* orthorhombic Hf0.5Zr0.5O2 between W(001) electrodes with 6.0 more O per nm², interstitial H (0.9 Å outside the electrode's outer plane that the polarization points away from; nearest its centre are H at 0.0 Å, W at 1.9 Å and W at 1.9 Å) in a stack: PBEsol on r2SCAN geometries (remark: atoms' shifts narrowly missed their lab check; one small model of the interface; the stack has a lower, rebuilt form) mean initial-state W 4f core-electron binding energy shift (ΔCEBE) induced by the defect on 2 atoms lying 1.9 Å from its centre 0.12 eV, initial-state Hf 4f binding energy shift due to the defect, for a single atom 2.3 Å from the defect centre 0.03 eV, defect-induced initial-state O 1s binding-energy shift averaged over 2 atoms 2.4 Å from the defect center (lower-valued of 2 site types at that distance) -0.10 eV, defect-induced initial-state O 1s binding-energy shift averaged over 2 atoms 2.4 Å from the defect center (higher-valued of 2 site types at that distance) 0.01 eV, mean initial-state W 4f core-electron binding energy shift (ΔCEBE) induced by the defect on 2 atoms lying 2.9 Å from its centre 0.07 eV, initial-state O 1s binding energy shift due to the defect, for a single atom 3.1 Å from the defect centre -0.03 eV